AlN, Hf replacing Al adjacent to Ti replacing Al, charge -1, spin 3/2, about C1 symmetry, nucleus: N with 2 Al at 1.80 to 1.82 Å, 1 Hf at 2.02 Å and 1 Ti at 2.07 Å, 2.07 Å from the atom with the most spin by DD-PBE0 on HSE06 geometries (remark: the ground state is unsure) => a_iso(¹⁴N) -1.32 MHz, nitrogen-14 anisotropic hyperfine parameter (A∥ − a)/2 -0.78 MHz, C_Q(¹⁴N) -0.70 MHz, Voronoi spin population of the atom 0.102 electrons
h-BN in P63/mmc, Si on B's site next to a vacancy of N, at the measured lattice, charge -1, spin 1/2, about C2 symmetry, nucleus: N with 3 B at 1.40 to 1.44 Å, 2.76 Å from the atom with the most spin, mean of 2 alike by HSE => a_iso(¹⁴N) 2.83 MHz, nitrogen-14 anisotropic hyperfine parameter (A∥ − a)/2 1.29 MHz, C_Q(¹⁴N) 0.60 MHz, EFG asymmetry parameter η 0.85, Voronoi spin population of the atom 0.018 electrons, PAW-sphere s spin population of the atom 0.001 electrons
wurtzite GaN in P63mc, Si on Ga's site next to interstitial N, charge +1, spin 1/2, about Cs symmetry, nucleus: N with 4 Ga at 1.92 to 1.95 Å, 2.85 Å from the atom with the most spin, mean of 2 alike by r2SCAN on HSE06 geometries (remark: in a test radical the isotropic part was over 25% off the all-electron value) => a_iso(¹⁴N) 4.97 MHz, nitrogen-14 anisotropic hyperfine parameter (A∥ − a)/2 1.37 MHz
beta-Si3N4, Pd replacing Si, charge +1, spin 1/2, about Cs symmetry, nucleus: N with 2 Si at 1.72 to 1.74 Å and 1 Pd at 1.96 Å, 1.96 Å from the atom with the most spin, mean of 2 alike by PBEsol on HSE06 geometries => a_iso(¹⁴N) 4.83 MHz, nitrogen-14 anisotropic hyperfine parameter (A∥ − a)/2 6.80 MHz, C_Q(¹⁴N) 3.12 MHz, Voronoi spin population of the atom 0.121 electrons